crystal & case & method & remark & result \\
\hline
Co(CH$_{3}$N(CH$_{3}$)CH$_{2}$CHN(CH$_{3}$)CH$_{3}$)Cl$_{2}$ adspecies on the (110) surface of Co/Si-terminated CoSi$_{2}$ & - & rev-vdW-DF2 & some starts fell apart, so it may be short-lived & net Bader charge on the adsorbate -1.03 e; work function change on adsorption (one adsorbate per 1.62 nm²) -1.22 eV; highest harmonic wavenumber of the adsorbate 3069 cm-1 \\
Ru(PF$_{3}$)$_{5}$ on PF$_{3}$-precovered Ru(0001) (1.9 PF$_{3}$/nm²) & in-plane cell area 1.59 nm² & rev-vdW-DF2 & - & net Bader charge on the adsorbate -0.09 e; work function change on adsorption -0.21 eV; highest harmonic wavenumber of the adsorbate 901 cm-1 \\